DFT results

crystal; system; method; remark; change from spin-orbit coupling in the Fermi level's depth in the band (undoped host with as many electrons in rigid bands) [eV]
silicon-doped cubic BN (space group F-43m), 6.25% B-site substitution, 5.3×10²¹ cm⁻³; periodic array of neutral dopants, at the undoped r2SCAN lattice; DFT-r2SCAN; not checked against measurements; 0.000